Computed values

Crystal; System; Method; Remark; Atomic charge of Zn from Bader analysis [e]; Combined Bader charge of the ligands [e]; Zn atom outward displacement [Å]; Number of surface atoms still bonded to the Zn atom
fluorinated wurtzite ZnO(10-10), with 11.9 F per nm²; top Zn atom (originally bonded to 4 F and 1 O) carrying 2 CH3 (the surface has 2 F fewer), 1.34 nm² cell; r²SCAN+rVV10; "a state may be metastable; the surface is metastable, as it has a lower form"; 0.89; -0.68; 1.61; 0.0